First-principles data

α-cristobalite SiO₂(101) slab terminated by 2.4 Me3SiO and 2.4 OH groups per nm² of surface, N atom (in a molecule with no bond to the surface; bonded to 2 C and Mo; one of 2 alike) of intact adsorbed Mo(NtBu)2(NMe2)2, coverage 0.61 per nm² by PBEsol ΔSCF on r2SCAN+rVV10 geometries (remark: its lab check passed, but had no case like this; one of several forms of this termination) => core-level N 1s binding energy (from the vacuum level of the adsorbate-free surface, calibrated to one measured line) 402.41 eV